{"compound": "SnRuS", "space_group": "P21/c", "method": "r²SCAN+rVV10", "density [g/cm^3]": 7.74, "atomization energy per atom [eV atom⁻¹]": 4.80}
{"compound": "Rh2TeS2", "space_group": "Pbcn", "method": "HSE06", "computed min. direct gap [eV]": 0.17}